DFT results

PbSi5C5Sn [P3m1], +0.8% biaxial strain in the (0001) plane by rev-vdW-DF2 → unit-cell edge length a 3.145 Å, lattice parameter c 19.43 Å, crystal density 5.249 g/cm3, nearest-neighbor distance averaged over all atoms 2.014 Å, smallest first-neighbour distance of tin 2.254 Å, longest Sn–X distance (X = first-shell neighbor) 2.254 Å
Mg4ZrSiO8 [C2/m] by PBEsol (remark: doubtful) → directionally averaged hole effective mass (harmonic mean) 3.284 m_0
orthorhombic CuMgAlAs2 [#47] by SevenNet-l3i5 (machine-learned potential) → volume 22 Å^3/atom
1T-TiSSe by MACE-MPA-0 (machine-learned potential) (remark: doubtful: it includes the strain energy of another functional's geometry) → formation enthalpy -1.2 eV atom⁻¹